Simulation summary

MnPd<sub>6</sub>Bi intermetallic (P4/mmm), neutral Bi vacancy (VBi), 32-atom cell; DFT (PBEsol); density of states within about 0.4 eV of the Fermi level 0.842 states/eV per atom; spin polarisation near the Fermi level 7.80 %; net spin moment of the cell 18.53 μB; largest spin moment on one atom 3.980 μB